| Crystal | Symmetry | Theory | Result | experimental value |
|---|---|---|---|---|
| Li4CrN3 | Cmce | DFT-r2SCAN | calculated E_gap 0.78 eV | - |
| antipolar orthorhombic hafnium dioxide | - | DFT-r2SCAN | theoretical density 10.55 g/cm^3; formation energy with respect to competing phases 15 meV atom⁻¹; cohesive energy E_c 7.80 eV/atom | HfO2 (phase not stated): density = 10.1 g/cm³, cohesive energy = 7.815 eV per atom (heats of formation) |